Calculated properties

[WC] MoW₂GeSi₅ in Cm: DOS within ~0.2 eV of EF = 0.113 states/eV per atom